According to r2SCAN, hexagonal InCsO2 in P63/mmc has a formation enthalpy of -1.64 eV per atom.
According to r2SCAN, Nd2Ni2In in Cmmm has a V/N of 22.0 Å^3/atom.
At the HSE06, with the vacuum from r²SCAN+rVV10 level, the (001) surface of tetragonal copper iodide shows an ionization potential from the HSE06 hybrid functional of 5.35 eV and a HSE06 electron affinity of the most stable surface of 2.49 eV. Experiment gives CuI (F-43m) an ionisation energy of 5.2 eV and an electron affinity of 3 eV.
According to HSE with spin-orbit coupling, exact exchange interpolated by composition, −1.15%-strained GaIn3As4 has an energy offset of the lowest satellite valley (X or L) of 0.587 eV.
At the r²SCAN+rVV10 level, the (001) surface of PbGeS2 in P-1 shows a surface energy of 0.27 J/m².
According to r2SCAN, KInO2 in R-3m has a density ρ of 5.33 g/cm3 and an E_compound − E_competing phases of -118 meV/atom.
At the the study of doping limits (r²SCAN, against HSE06's band edges) level, CuNbO3 in C2/m shows a p-type doping limit relative to the valence band maximum of 0.46 eV and an n-type dopability limit below the conduction-band minimum (CBM) of 0.80 eV.
At the HSE06 level, orthorhombic Be2CsBS4 in Ima2 shows a theoretical band-gap energy of 4.22 eV.
According to GW (G0W0 from r²SCAN), monoclinic Be2ZnO3 in Cc has a theoretical band-gap energy of 6.57 eV.
At the PBE level, the (110) surface of rock salt tin arsenide shows a surface energy of 0.43 J/m².
At the r2SCAN level, Sn in Si(001) exposed to Cl at Δμ_Cl = −0.06 eV shows a surface free energy γ_s of 0.438 J/m², a distance in Δμ to the closest phase boundary of 0.94 eV and an energy change on segregation of -0.110 eV.
According to r2SCAN, the (101) surface of tetragonal IrHf2 in I4/mcm has a surface energy of 2.04 J/m².
At the HSE06+D3 level, cubic SnS2 (tin(IV) sulfide) in Fd-3m shows a formation enthalpy of -0.51 eV per atom. In experiments on SnS2 (P-3m1), the formation enthalpy is -167 kJ/mol (298 K).
At the HSE06 level, tetragonal ordered Sr0.5Ca0.5Be2As2 in P4/mmm shows a theoretical minimum direct band gap of 1.30 eV.
According to optB86b-vdW, the (0001) surface of CdI2-type germanium diiodide in P-3m1 has a surface energy of 0.14 J/m².
At the PBE surface energies in the Wulff construction level, the HfRu (B2) phase at Ru richness 0.9 shows an area fraction of {100} facets of 0.0527 % and a percentage of dominant facets of 52.4 %.
At the r2SCAN level, TiTa4C5 in I4/m shows a net magnetic moment μ of 0.00 Bohr magnetons per atom.
At the r²SCAN+rVV10 level, the (0001) surface of rhombohedral ThCeO4 in R-3m shows a surface energy of 0.58 J/m².
According to r²SCAN+rVV10, tetragonal ordered HgIn0.75Ga1.25S4 in I-4 has a density ρ of 5.02 g/cm3, an E_compound − E_competing phases of 24 meV/atom and an atomization energy per atom of 3.33 eV per atom.
At the PBE (216 sites) and PyCCE level, NV⁻ in diamond at (−2, +2, +2)% strain, 1.1% ¹³C shows a Fermi contact hyperfine coupling a of ¹³C at C1 of 128 MHz, an expected number of nuclear memories per defect of 0.396 and a spin dephasing time T_2* of 1.65 µs.
At the r²SCAN+rVV10 level, tetragonal CdMgSiSe4 in I-4 shows a density ρ of 4.47 g/cm3 and an atomization energy per atom of 3.50 eV per atom.
At the r2SCAN level, ε-NbN in P63/mmc shows a formation enthalpy of -1.09 eV per atom. As measured, NbN (phase not stated) has a formation enthalpy of -59 kcal/mol (298 K).
According to PBE, trigonal Au3Y2BaGe3 in P-3m1 has a density ρ of 8.76 g/cm3, an atomization energy per atom of 4.19 eV per atom and a DOS at the Fermi level of 0.45 per eV per atom.
According to PBE electron-phonon scattering with PBE bands corrected to HSE06, in an energy-diffusion equation, a 10 µm thick 3C-SiC layer doped at 7 × 10¹⁵ cm⁻³ has a drift velocity of electrons at breakdown of 1.41 10⁷ cm/s.